According to r²SCAN, Sc6TiIn5 (space group Cmmm) has a shear modulus of 36.3 GPa, a Young's modulus of 93.7 GPa, a Poisson ratio of 0.29, a density of 5.57 g/cm³, a hydrostatic bulk modulus of 74.4 GPa and a universal anisotropy index of 3.3. At the r²SCAN level, tetragonal Ti3Mn2Ru (space group No. 123) shows a reflectance (450 nm) of 50 %, a reflectance (550 nm) of 51 %, a reflectance (633 nm) of 50 % and a reflectance (650 nm) of 50 %. At the r²SCAN level, orthorhombic ZrV6Ga6 (space group No. 71) shows an elastic constant (C11) of 201 GPa, an elastic constant (C12) of 68.4 GPa, an elastic constant (C13) of 54.1 GPa, an elastic constant (C22) of 213 GPa, an elastic constant (C23) of 50.2 GPa and an elastic constant (C33) of 276 GPa. According to r²SCAN, Fe2Ni (space group P-3m1) has a unscreened plasma energy of free electrons of 6.80 eV, a least unscreened plasma energy over polarisations of 6.31 eV, a lowest plasmon of 11.57 eV, a plasmonic quality −ε1/ε2 at 633 nm of 0.35, a sunlight absorbed by an opaque piece of 34 % and a daylight through a 10 nm film of 22 %. At the r²SCAN shifted to the HSE06 gap + spin-orbit coupling level, rhombohedral Tl2BiInBr6 (space group No. 146) shows a refractive index at 589 nm (across c) of 2.99 and a refractive index at 589 nm (along c) of 2.82. According to r²SCAN, Y2NiPt3In2 (space group P3m1) has a states at the Fermi level of 0.60 per eV per atom. According to HSE, Ra2ScNbO6 (space group Fm-3m) has a theoretical band gap of 4.25 eV. At the r²SCAN level, AcTiO2N (space group P21) shows an energy of formation of -2.98 eV/atom. At the r²SCAN+rVV10 level, monoclinic HgScI3 (space group No. 12) shows an electrons per atom (filled shells, Hg 5d) of 10, a band centre from the valence band top (filled shells, Hg 5d) of -4.41 eV, an electrons per atom (filled shells, Sc 3d) of 1.6, an electrons per atom (filled shells, I 5p) of 5.3 and a band centre from the valence band top (filled shells, I 5p) of -2.21 eV. According to r²SCAN, YCuZnP2 (space group P3m1) has a field gradient Vzz (Y) of 0.56 ×10²¹ V/m², a field gradient's asymmetry (Y) of 0.00, a field gradient Vzz (Cu) of 2.21 ×10²¹ V/m², a field gradient's asymmetry (Cu) of 0.00, a quadrupole coupling size (Cu) of 11.7 MHz and a highest NQR line (Cu) of 5.87 MHz. At the r²SCAN+rVV10 shifted to the HSE06 gap level, rhombohedral RbTmSeS (space group No. 160) (remark: 4f levels left out) shows an onset of direct absorption at 1 per μm of 3.76 eV, a theoretical onset above band gap of 0.88 eV, an onset of direct absorption at 10 per μm of 3.86 eV, a direct absorption at 589 nm of 0.00 per μm and an efficiency of an ideal solar cell 0.5 μm thick by direct absorption of 0.3 %. At the r²SCAN+rVV10 level, monoclinic Tl2Sc2USe6 (space group No. 12) shows a mean electron mass of 2.90 m_e.